DFT results

PET-OMat-S (machine-learned potential) predicts that MoN6W5 (P-6m2) (ε_biax = +1.5% in the (0001) plane, all other strains zero) has an energy relative to the unstrained structure of 11.07 meV per atom and a mean in-plane stress (negative in compression) of 11.05 GPa.